Relaxed structures from a DFT study of these cases:
- the reaction Hf* + PMe3(g) → Hf(PMe3)* at a top Hf atom (originally bonded to 6 F) on amorphous HfOF2
- the reaction Hf(PMe3)* + 4 F* → Hf vacancy + HfF4(PMe3)(g) at a top Hf atom (originally bonded to 6 F) on amorphous HfOF2
- the reaction Hf* + 4 F* → Hf vacancy + HfF4(g) at a top Hf atom (originally bonded to 6 F) on amorphous HfOF2
- the reaction Hf* + 4 F* + PMe3(g) → Hf vacancy + HfF4(PMe3)(g) at a top Hf atom (originally bonded to 6 F) on amorphous HfOF2
- a top Hf atom (originally bonded to 6 F) carrying 1 PMe3 on amorphous HfOF2

They can include metastable forms and reference structures, such as a clean host or a free molecule. Learned potentials proposed many of the starting structures, and made any amorphous part.

A slab (C3F52H9Hf26O26P), relaxed in r2SCAN+rVV10 with the first 36 atoms held:
117
Lattice="11.8 0 0 0 11.8 0 0 0 32.5" pbc="T T F"
F 8.302 3.018 6
F 3.425 2.494 6.614
F 1.346 1.052 7.099
F 0.21 4.776 7.08
F 6.943 0.965 7.198
F 10.165 1.207 7.404
F 5.303 10.45 7.397
O 11.278 10.572 7.471
O 2.032 9.123 7.688
Hf 8.49 2.426 7.787
F 11.496 7.227 7.981
Hf 2.991 1.745 8.289
F 5.58 5.36 8.307
F 3.144 11.524 8.331
F 10.253 3.521 8.374
Hf 11.736 0.439 8.486
Hf 0.27 9.194 8.462
Hf 3.799 9.376 8.499
O 4.122 7.472 8.623
O 7.626 3.801 8.783
Hf 11.379 5.32 8.775
F 4.939 1.356 8.904
F 7.758 10.149 8.856
Hf 6.371 11.631 8.862
F 3.465 3.66 9.016
F 1.748 5.72 8.99
F 9.46 5.774 9.131
O 8.056 1.02 9.328
O 1.35 1.747 9.431
Hf 3.831 5.732 9.371
F 10.28 8.85 9.618
Hf 7.201 5.455 9.745
O 7.505 7.398 9.68
O 0.691 10.729 9.743
O 5.174 10.18 9.813
O 10.751 1.074 10.111
F 0.127 4.133 10.293
F 2.728 9.261 10.292
Hf 8.409 8.903 10.494
F 11.5 6.665 10.568
O 5.388 5.485 10.726
F 6.267 0.174 10.892
F 9.148 10.901 10.953
Hf 8.935 1.143 11.107
F 3.428 11.639 11.102
Hf 0.346 2.268 11.218
F 3.124 6.316 11.184
F 9.819 2.931 11.322
F 7.239 2.506 11.478
F 8.004 5.131 11.568
Hf 1.579 10.552 11.614
O 2.166 2.964 11.75
F 4.77 8.189 11.691
O 7.022 9.561 11.792
Hf 5.079 10.366 11.87
F 4.747 2.51 12.17
O 9.21 8.144 12.183
O 0.45 9.029 12.152
O 0.831 0.511 12.267
Hf 11.145 7.368 12.458
Hf 4.884 6.268 12.562
F 7.82 0.641 12.787
F 10.243 0.764 12.775
O 3.171 10.084 12.912
O 11.66 2.95 13.099
O 10.068 5.614 13.114
F 5.35 0.259 13.154
F 6.143 4.379 13.155
O 6.719 6.855 13.153
Hf 6.44 2.077 13.321
O 0.736 6.11 13.326
Hf 3.117 3.053 13.365
O 3.574 4.986 13.45
Hf 7.511 8.712 13.615
F 8.116 3.17 13.812
Hf 8.082 5.355 13.801
O 5.608 9.493 13.84
F 8.732 10.405 13.929
O 3.974 7.3 14.129
Hf 11.735 1.086 14.156
Hf 11.38 4.582 14.268
F 2.026 1.601 14.364
F 10.938 8.166 14.417
F 4.85 2.466 14.58
Hf 3.728 9.238 14.58
F 1.728 4.075 14.665
Hf 2.307 6.248 14.719
F 8.578 7.211 14.667
O 0.537 11.105 14.85
F 7.195 0.981 15.061
O 1.843 8.311 15.082
F 9.94 0.677 15.196
F 9.632 4.584 15.282
F 7.108 5.126 15.433
F 11.54 2.644 15.514
Hf 0.221 9.391 15.627
F 7.494 9.356 15.645
F 0.37 5.788 15.771
Hf 8.373 11.24 15.866
F 10.029 9.982 16.198
F 3.706 10.27 16.191
F 3.006 5.783 16.426
H 9.281 2.863 17.069
F 7.011 11.291 17.205
H 11.688 1.287 17.439
F 0.548 9.411 17.498
H 7.795 2.423 17.925
P 9.441 0.664 18.049
C 8.884 2.391 17.969
C 11.238 0.752 18.274
H 11.659 11.548 18.334
H 9.225 2.949 18.844
H 11.473 1.294 19.192
H 7.723 0.003 19.589
C 8.81 0.026 19.626
H 9.174 10.81 19.78
H 9.143 0.655 20.454

A slab (C3F52H9Hf26O26P), relaxed in r2SCAN+rVV10 with the first 36 atoms held:
117
Lattice="11.8 0 0 0 11.8 0 0 0 32.5" pbc="T T F"
F 8.302 3.018 6
F 3.425 2.494 6.614
F 1.346 1.052 7.099
F 0.21 4.776 7.08
F 6.943 0.965 7.198
F 10.165 1.207 7.404
F 5.303 10.45 7.397
O 11.278 10.572 7.471
O 2.032 9.123 7.688
Hf 8.49 2.426 7.787
F 11.496 7.227 7.981
Hf 2.991 1.745 8.289
F 5.58 5.36 8.307
F 3.144 11.524 8.331
F 10.253 3.521 8.374
Hf 11.736 0.439 8.486
Hf 0.27 9.194 8.462
Hf 3.799 9.376 8.499
O 4.122 7.472 8.623
O 7.626 3.801 8.783
Hf 11.379 5.32 8.775
F 4.939 1.356 8.904
F 7.758 10.149 8.856
Hf 6.371 11.631 8.862
F 3.465 3.66 9.016
F 1.748 5.72 8.99
F 9.46 5.774 9.131
O 8.056 1.02 9.328
O 1.35 1.747 9.431
Hf 3.831 5.732 9.371
F 10.28 8.85 9.618
Hf 7.201 5.455 9.745
O 7.505 7.398 9.68
O 0.691 10.729 9.743
O 5.174 10.18 9.813
O 10.751 1.074 10.111
F 0.127 4.133 10.293
F 2.728 9.261 10.292
Hf 8.41 8.902 10.494
F 11.5 6.665 10.567
O 5.388 5.485 10.726
F 6.267 0.174 10.893
F 9.148 10.901 10.953
Hf 8.934 1.142 11.107
F 3.428 11.638 11.102
Hf 0.345 2.269 11.217
F 3.124 6.316 11.184
F 9.82 2.93 11.322
F 7.239 2.505 11.478
F 8.004 5.131 11.568
Hf 1.578 10.552 11.614
O 2.166 2.965 11.749
F 4.77 8.189 11.69
O 7.022 9.561 11.793
Hf 5.079 10.366 11.87
F 4.747 2.509 12.17
O 9.21 8.143 12.182
O 0.449 9.029 12.151
O 0.831 0.511 12.266
Hf 11.145 7.366 12.458
Hf 4.884 6.268 12.562
F 7.82 0.641 12.788
F 10.243 0.762 12.776
O 3.171 10.084 12.912
O 11.661 2.95 13.099
O 10.067 5.613 13.114
F 5.35 0.259 13.154
F 6.143 4.377 13.155
O 6.719 6.855 13.153
Hf 6.44 2.078 13.321
O 0.735 6.109 13.325
Hf 3.117 3.053 13.364
O 3.574 4.985 13.45
Hf 7.511 8.712 13.615
F 8.116 3.17 13.812
Hf 8.082 5.355 13.802
O 5.607 9.493 13.839
F 8.734 10.404 13.928
O 3.974 7.299 14.129
Hf 11.736 1.087 14.155
Hf 11.378 4.581 14.27
F 2.026 1.601 14.363
F 10.938 8.162 14.416
F 4.85 2.465 14.58
Hf 3.728 9.237 14.58
F 1.728 4.075 14.665
Hf 2.307 6.247 14.718
F 8.577 7.212 14.667
O 0.536 11.104 14.848
F 7.195 0.98 15.062
O 1.843 8.31 15.081
F 9.939 0.679 15.199
F 9.631 4.583 15.283
F 7.106 5.128 15.433
F 11.539 2.646 15.513
Hf 0.22 9.39 15.624
F 7.491 9.361 15.645
F 0.37 5.788 15.77
Hf 8.376 11.242 15.865
F 10.03 9.974 16.191
F 3.708 10.267 16.192
F 3.004 5.785 16.427
H 9.223 2.854 17.199
F 7.02 11.299 17.211
H 11.676 1.325 17.431
F 0.548 9.411 17.496
P 9.462 0.614 18.065
H 7.763 2.324 18.051
C 8.853 2.326 18.079
C 11.26 0.749 18.256
H 11.709 11.555 18.274
H 9.19 2.848 18.977
H 11.5 1.265 19.188
H 7.803 11.626 19.612
C 8.891 11.678 19.621
H 9.288 10.666 19.708
H 9.23 0.469 20.473

A slab (C3F52H9Hf26O26P), relaxed in r2SCAN+rVV10 with the first 36 atoms held:
117
Lattice="11.8 0 0 0 11.8 0 0 0 32.5" pbc="T T F"
F 8.302 3.018 6
F 3.425 2.494 6.614
F 1.346 1.052 7.099
F 0.21 4.776 7.08
F 6.943 0.965 7.198
F 10.165 1.207 7.404
F 5.303 10.45 7.397
O 11.278 10.572 7.471
O 2.032 9.123 7.688
Hf 8.49 2.426 7.787
F 11.496 7.227 7.981
Hf 2.991 1.745 8.289
F 5.58 5.36 8.307
F 3.144 11.524 8.331
F 10.253 3.521 8.374
Hf 11.736 0.439 8.486
Hf 0.27 9.194 8.462
Hf 3.799 9.376 8.499
O 4.122 7.472 8.623
O 7.626 3.801 8.783
Hf 11.379 5.32 8.775
F 4.939 1.356 8.904
F 7.758 10.149 8.856
Hf 6.371 11.631 8.862
F 3.465 3.66 9.016
F 1.748 5.72 8.99
F 9.46 5.774 9.131
O 8.056 1.02 9.328
O 1.35 1.747 9.431
Hf 3.831 5.732 9.371
F 10.28 8.85 9.618
Hf 7.201 5.455 9.745
O 7.505 7.398 9.68
O 0.691 10.729 9.743
O 5.174 10.18 9.813
O 10.751 1.074 10.111
F 0.127 4.132 10.291
F 2.73 9.268 10.295
Hf 8.41 8.9 10.503
F 11.502 6.661 10.558
O 5.389 5.482 10.722
F 6.251 0.183 10.891
F 9.15 10.901 10.957
Hf 8.944 1.144 11.101
F 3.426 11.645 11.102
Hf 0.346 2.27 11.218
F 3.13 6.322 11.182
F 9.825 2.933 11.323
F 7.246 2.522 11.461
F 8 5.149 11.573
Hf 1.569 10.553 11.619
O 2.17 2.966 11.733
F 4.769 8.194 11.692
O 7.017 9.569 11.801
Hf 5.065 10.373 11.868
O 0.445 9.027 12.15
F 4.752 2.521 12.158
O 9.21 8.153 12.192
O 0.824 0.515 12.266
Hf 11.144 7.357 12.453
Hf 4.895 6.264 12.555
F 7.814 0.648 12.766
F 10.233 0.771 12.804
O 3.165 10.093 12.912
O 11.666 2.952 13.096
F 6.136 4.413 13.148
O 10.052 5.627 13.126
F 5.346 0.268 13.158
O 6.72 6.885 13.154
Hf 6.448 2.089 13.293
Hf 3.113 3.055 13.349
O 0.732 6.075 13.304
O 3.571 4.982 13.433
Hf 7.484 8.759 13.635
F 8.102 3.201 13.801
Hf 8.076 5.393 13.815
O 5.589 9.495 13.843
F 8.674 10.437 13.955
O 3.978 7.283 14.12
Hf 11.741 1.091 14.17
Hf 11.365 4.574 14.276
F 2.041 1.594 14.36
F 10.974 8.084 14.407
F 4.864 2.485 14.57
Hf 3.703 9.195 14.568
F 1.731 4.061 14.659
Hf 2.297 6.23 14.703
F 8.532 7.282 14.711
O 0.549 11.1 14.827
F 7.205 1.006 15.033
O 1.836 8.289 15.051
F 9.948 0.677 15.244
F 9.612 4.61 15.284
F 7.088 5.147 15.439
F 11.533 2.656 15.502
Hf 0.202 9.386 15.607
F 0.38 5.776 15.762
F 7.376 9.549 15.76
Hf 8.423 11.288 15.925
F 10.016 9.852 16.011
F 3.823 10.08 16.268
F 3.019 5.762 16.401
H 4.699 1.318 16.54
H 7.215 2.72 17.225
C 4.833 0.835 17.507
F 0.585 9.412 17.455
H 4.235 11.729 17.528
F 9.235 11.575 17.633
P 6.583 0.441 17.762
C 7.305 2.081 18.106
H 4.503 1.519 18.292
H 8.357 1.985 18.37
H 6.766 2.553 18.929
H 6.118 10.415 19.262
C 6.624 11.376 19.358
H 7.659 11.205 19.65
H 6.119 0.168 20.124

A slab (C3F52H9Hf26O26P), relaxed in r2SCAN+rVV10 with the first 36 atoms held:
117
Lattice="11.8 0 0 0 11.8 0 0 0 32.5" pbc="T T F"
F 8.302 3.018 6
F 3.425 2.494 6.614
F 1.346 1.052 7.099
F 0.21 4.776 7.08
F 6.943 0.965 7.198
F 10.165 1.207 7.404
F 5.303 10.45 7.397
O 11.278 10.572 7.471
O 2.032 9.123 7.688
Hf 8.49 2.426 7.787
F 11.496 7.227 7.981
Hf 2.991 1.745 8.289
F 5.58 5.36 8.307
F 3.144 11.524 8.331
F 10.253 3.521 8.374
Hf 11.736 0.439 8.486
Hf 0.27 9.194 8.462
Hf 3.799 9.376 8.499
O 4.122 7.472 8.623
O 7.626 3.801 8.783
Hf 11.379 5.32 8.775
F 4.939 1.356 8.904
F 7.758 10.149 8.856
Hf 6.371 11.631 8.862
F 3.465 3.66 9.016
F 1.748 5.72 8.99
F 9.46 5.774 9.131
O 8.056 1.02 9.328
O 1.35 1.747 9.431
Hf 3.831 5.732 9.371
F 10.28 8.85 9.618
Hf 7.201 5.455 9.745
O 7.505 7.398 9.68
O 0.691 10.729 9.743
O 5.174 10.18 9.813
O 10.751 1.074 10.111
F 0.128 4.132 10.291
F 2.73 9.268 10.295
Hf 8.41 8.9 10.503
F 11.502 6.66 10.558
O 5.389 5.481 10.722
F 6.25 0.184 10.891
F 9.15 10.901 10.957
Hf 8.944 1.144 11.101
F 3.426 11.645 11.101
Hf 0.345 2.27 11.218
F 3.13 6.322 11.182
F 9.826 2.933 11.323
F 7.247 2.521 11.462
F 8 5.149 11.573
Hf 1.569 10.553 11.619
O 2.17 2.966 11.734
F 4.77 8.195 11.692
O 7.018 9.57 11.803
Hf 5.065 10.373 11.867
F 4.753 2.52 12.16
O 9.21 8.152 12.191
O 0.444 9.027 12.15
O 0.824 0.515 12.266
Hf 11.143 7.356 12.453
Hf 4.896 6.263 12.555
F 7.814 0.644 12.765
F 10.233 0.772 12.803
O 3.164 10.093 12.912
O 11.667 2.952 13.096
F 6.136 4.414 13.147
O 10.05 5.627 13.127
F 5.345 0.267 13.158
O 6.72 6.886 13.154
Hf 6.448 2.086 13.294
Hf 3.113 3.055 13.349
O 0.731 6.075 13.304
O 3.571 4.982 13.433
Hf 7.483 8.759 13.636
F 8.099 3.198 13.802
Hf 8.076 5.393 13.815
O 5.59 9.495 13.846
F 8.679 10.434 13.957
O 3.978 7.283 14.119
Hf 11.742 1.091 14.17
Hf 11.365 4.574 14.276
F 2.042 1.594 14.361
F 10.971 8.085 14.407
F 4.866 2.483 14.571
Hf 3.702 9.195 14.567
F 1.733 4.062 14.66
Hf 2.296 6.23 14.7
F 8.531 7.28 14.712
O 0.549 11.1 14.826
F 7.205 0.997 15.03
O 1.835 8.289 15.045
F 9.948 0.677 15.243
F 9.612 4.608 15.283
F 7.088 5.141 15.439
F 11.534 2.655 15.502
Hf 0.203 9.385 15.605
F 0.379 5.776 15.761
F 7.378 9.549 15.762
Hf 8.425 11.287 15.926
F 10.017 9.852 16.016
F 3.811 10.084 16.266
F 3.017 5.771 16.402
H 4.679 1.273 16.542
H 7.169 2.734 17.206
C 4.83 0.819 17.52
F 0.589 9.406 17.453
F 9.237 11.586 17.632
H 4.241 11.708 17.575
P 6.587 0.446 17.762
C 7.294 2.097 18.084
H 4.504 1.521 18.29
H 8.355 2.017 18.316
H 6.773 2.563 18.923
H 6.162 10.431 19.287
C 6.654 11.401 19.368
H 7.694 11.248 19.651
H 6.148 0.193 20.133
